CSbV2 [P63/mmc, hexagonal]
functional: r2SCAN meta-GGA
signed spin polarisation of the current (majority +, minority −): 0.00 %
minimum plasma energy ħω_p over all directions: 3.18 eV
maximum plasma frequency over all directions: 3.51 eV
bulk resistivity times mean free path, ρ_0λ: 17.3 10⁻¹⁶ Ω m²
ρ × λ (best axis): 15.6 10⁻¹⁶ Ω m²
resistivity × electron MFP, worst axis: 22.2 10⁻¹⁶ Ω m²

LaSTe2 [Cmcm, orthorhombic]
functional: r2SCAN+rVV10
signed spin polarisation of the current (majority +, minority −): 0.00 %
square root of the Fermi-surface average of v_F²: 4.40 10⁵ m/s
minimum plasma energy ħω_p over all directions: 0.53 eV
bulk resistivity times mean free path, ρ_0λ: 29.5 10⁻¹⁶ Ω m²
ρ × λ (best axis): 12.2 10⁻¹⁶ Ω m²
resistivity × electron MFP, worst axis: 595.4 10⁻¹⁶ Ω m²

Ag3Zn5Al3 intermetallic [R3m, rhombohedral]
functional: r2SCAN meta-GGA
signed spin polarisation of the current (majority +, minority −): 0.00 %
minimum plasma energy ħω_p over all directions: 6.39 eV
maximum plasma frequency over all directions: 6.88 eV
bulk resistivity times mean free path, ρ_0λ: 12.5 10⁻¹⁶ Ω m²
ρ × λ (best axis): 12.5 10⁻¹⁶ Ω m²
resistivity × electron MFP, worst axis: 12.5 10⁻¹⁶ Ω m²

aluminum silicide AlSi2 [I41/amd, tetragonal]
functional: r2SCAN meta-GGA
signed spin polarisation of the current (majority +, minority −): 0.00 %
minimum plasma energy ħω_p over all directions: 2.46 eV
maximum plasma frequency over all directions: 5.30 eV
bulk resistivity times mean free path, ρ_0λ: 20.6 10⁻¹⁶ Ω m²
ρ × λ (best axis): 15.5 10⁻¹⁶ Ω m²
resistivity × electron MFP, worst axis: 60.8 10⁻¹⁶ Ω m²

palladium germanide PdGe2 [Fm-3m, cubic]
functional: r2SCAN meta-GGA
signed spin polarisation of the current (majority +, minority −): 0.00 %
minimum plasma energy ħω_p over all directions: 6.90 eV
maximum plasma frequency over all directions: 6.90 eV
bulk resistivity times mean free path, ρ_0λ: 10.5 10⁻¹⁶ Ω m²
ρ × λ (best axis): 10.5 10⁻¹⁶ Ω m²
resistivity × electron MFP, worst axis: 10.5 10⁻¹⁶ Ω m²

Sn6Bi3Sb [R3m]
functional: r2SCAN+rVV10
signed spin polarisation of the current (majority +, minority −): 0.00 %
square root of the Fermi-surface average of v_F²: 10.76 10⁵ m/s
minimum plasma energy ħω_p over all directions: 6.98 eV
bulk resistivity times mean free path, ρ_0λ: 11.4 10⁻¹⁶ Ω m²
ρ × λ (best axis): 10.9 10⁻¹⁶ Ω m²
resistivity × electron MFP, worst axis: 11.7 10⁻¹⁶ Ω m²

LiO6TiWZn [R3, rhombohedral]
functional: r2SCAN+rVV10
signed spin polarisation of the current (majority +, minority −): 0.00 %
square root of the Fermi-surface average of v_F²: 3.62 10⁵ m/s
minimum plasma energy ħω_p over all directions: 2.95 eV
bulk resistivity times mean free path, ρ_0λ: 18.2 10⁻¹⁶ Ω m²
ρ × λ (best axis): 15.2 10⁻¹⁶ Ω m²
resistivity × electron MFP, worst axis: 20.1 10⁻¹⁶ Ω m²

potassium barium niobium oxide K3BaNb4O12 [Im-3m, cubic]
functional: r2SCAN meta-GGA
signed spin polarisation of the current (majority +, minority −): 0.00 %
minimum plasma energy ħω_p over all directions: 2.87 eV
maximum plasma frequency over all directions: 2.87 eV
bulk resistivity times mean free path, ρ_0λ: 31.2 10⁻¹⁶ Ω m²
ρ × λ (best axis): 31.2 10⁻¹⁶ Ω m²
resistivity × electron MFP, worst axis: 31.2 10⁻¹⁶ Ω m²